Simulation summary

Crystal; Space group; Case; Functional; Remark; Result
supported Mo_5 cluster on bare β-phase Si3N4(0001); -; lowest-energy structure found, unreacted with the surface; rev-vdW-DF2; "the same calculation in r2SCAN+rVV10 missed its lab check; an atom lies within the surface; the surface is metastable, as it has a lower form"; "energy gain per atom on clustering of isolated adatoms (positive if clustering is favorable) -0.03 eV; E_detach (one atom to an isolated adatom) -0.73 eV; energy per atom relative to the bulk metal 1.10 eV; cluster binding energy per atom with respect to atoms in vacuum (> 0 if bound) 5.66 eV; E_frag (3 + 2 atoms, fragments adsorbed) -1.71 eV"
*SiHCl3 → *SiCl3 + *H over Mo(321); -; -; harmonic transition-state theory on RPBE//rev-vdW-DF2; "the path may rise further; it probably has a faster way to split; only an estimate, as no saddle converged; further bonds break past the saddle"; "base-10 logarithm of the forward reaction rate constant in s⁻¹ at 200 °C 10.3; base-10 logarithm of the forward reaction rate constant in s⁻¹ at 300 °C 10.6; base-10 logarithm of the forward reaction rate constant in s⁻¹ at 400 °C 10.8; log10 kb (s⁻¹ per site, unit coverages) at 300 °C 1.7; log10 of the reaction probability per gas-surface collision at 300 °C -6.3"
Al3Sc; Pm-3m, cubic; substrate-free layer, 0.94 nm thick, parallel to the (111) plane, 4-layer slab at 300 K, current in the [10-1] direction; DFT (r2SCAN); not checked against measurements; "width-normalised Sharvin conductance GSh/W 6.10 G₀/nm; specific ballistic conductance Gb/A 0.501 ×10¹⁵ S/m²; specific ballistic conductance (G/A) divided by its bulk value 0.876; relative conductivity σ/σ_bulk (constant-τ approximation, same τ for both) 0.435"
amorphous mixed oxide of indium, gallium and zinc in the atomic proportions 2:3:1; -; "Ga atom (bonded to 4 O; 2.32 Å from the defect) at an O vacancy (charge +2; the missing O was bonded to 1 In and 2 Ga; nearest metals In at 2.1 Å, Ga at 2.3 Å, Ga at 2.5 Å, Ga at 2.6 Å and Ga at 3.5 Å)"; LAK on r²SCAN geometries; "such values missed their lab check; a learned potential made the glass; the sign means little, as η is near 1"; quadrupole interaction constant C_Q of the ⁷¹Ga nucleus 16.4 MHz